Calculated properties

CaCdRuZn3 (space group R3m) / PBEsol (remark: doubtful: the cell and its end members may not have kept one structure) / energy of mixing ΔE_mix (reference states: Ca2RuZn3 and Cd2RuZn3, both in space group R-3m) -74.33 meV atom⁻¹
Ca3CdRu2Zn6 (space group #160) / vdW-DF-cx (remark: doubtful: it includes the strain energy of another functional's geometry) / energy of mixing ΔE_mix (reference states: Ca2RuZn3 and Cd2RuZn3, both in space group R-3m) -28.45 meV atom⁻¹